Calculated properties

When Cu$_4$Si [I4/m, tetragonal] (+1% [110] uniaxial strain) is calculated with r2SCAN, the volume is 11.6 Å^3/atom.
We ran SevenNet-l3i5 (machine-learned potential) on CsRb$_3$Cd$_4$O$_2$Te$_4$ [P1, triclinic] and found that its volume is 33.3 Å^3/atom.